DFT results

ordered In0.5Al0.5P0.5As0.5 (Pmm2, #25) | PET-MAD-S 1.6 (machine-learned potential) | formation energy -0.51 eV/atom
Ta3SeI7 (P63mc, #186), at 2 GPa | B3LYP | computed smallest direct gap 1.720 eV
PdNi2 (C2/c, #15) | DFT-PBE | density of states within about 0.2 eV of the Fermi level 1.577 states/eV per atom | spin polarisation near the Fermi level -79.44 % | largest spin moment on one atom 0.751 μB
CdZn2O3 (Cmc21, #36), -1% biaxial strain in the (001) plane | DFT-PBE | energy relative to the unstrained cell 1.490 meV/atom | mean in-plane stress, positive in tension -1.687 GPa